A neutral S-on-Se antisite in MgPbSSe (P-6m2) (32-atom cell) was studied in GW (G₀W₀@PBE), where its calculated widest gap near the Fermi level equals 1.121 eV and its calculated gap between filled and empty levels equals 1.121 eV.

Within HSEsol, a neutral Se vacancy (site 1 of 8) in Cd5Zn3Se8 (P3m1) (48-atom cell) is found to have a calculated widest gap near the Fermi level of 1.493 eV and a calculated gap between filled and empty levels of 1.493 eV.

A neutral vacancy on the S sublattice (next to 1 Mo and 2 Zr) in a sheet of MoWZrS6 (27 atoms per supercell) was studied in r2SCAN, where its calculated widest gap near the Fermi level equals 0.574 eV and its calculated gap between filled and empty levels equals 0.000 eV.

Within HSE06, a neutral vacancy on the Se sublattice (site 4 of 4) in PtSn2S2Se4 (No. 156) (36 atoms per supercell) is found to have a calculated widest gap near the Fermi level of 0.592 eV and a calculated gap between filled and empty levels of 0.592 eV.

Substitutional Cs on the Rb site (site 1 of 2) in RbCl (No. 160) (1 out of 14) was studied in r2SCAN, where its calculated widest gap near the Fermi level equals 5.381 eV and its calculated gap between filled and empty levels equals 5.381 eV. In experiments on undoped RbCl (Fm-3m), the band gap is 8.29 eV.

Within HSE06, NpNa5O6 (No. 12) is found to have a calculated widest gap near the Fermi level of 3.265 eV and a calculated gap between filled and empty levels of 3.265 eV.

keatite (SiO2) (P43212) was studied in HSE06, where its calculated widest gap near the Fermi level equals 7.557 eV and its calculated gap between filled and empty levels equals 7.557 eV. Experimentally, SiO2 (quartz, P3121) has a band gap of 9.0 eV (approximate).

Within r2SCAN+D3(BJ)-ATM, a neutral vacancy on the Y sublattice (site 2 of 2) in LuY2La3O9 (No. 156) (45 atoms per supercell) is found to have a calculated widest gap near the Fermi level of 3.969 eV and a calculated gap between filled and empty levels of 0.000 eV.

Within LDA, substitutional Na on the Bi site in rhombohedral Bi2Se3 (1 out of 14) is found to have a calculated widest gap near the Fermi level of 0.553 eV and a calculated gap between filled and empty levels of 0.000 eV. In experiments on undoped Bi2Se3 (R-3m), the band gap is 0.3 eV (298 K).

A neutral vacancy on the Te sublattice (site 2 of 5) in a sheet of BiSb3SeTe5 (20 atoms per supercell) was studied in HSE06@PBE, where its calculated widest gap near the Fermi level equals 0.349 eV and its calculated gap between filled and empty levels equals 0.341 eV.

TaS2H (No. 160) was studied in HSE06+D3(BJ), where its calculated widest gap near the Fermi level equals 2.728 eV and its calculated gap between filled and empty levels equals 2.728 eV.

Within HSE06, substitutional Pt on the W site in WO3 (No. 221) (x_Pt = 25%) is found to have a calculated widest gap near the Fermi level of 1.943 eV, a calculated gap between filled and empty levels of 0.000 eV, a net spin moment of the cell of 2 μB and a largest spin moment on one atom of 0.599 μB. As measured, undoped WO3 (P21/c) has a band gap of 2.7 eV (indirect).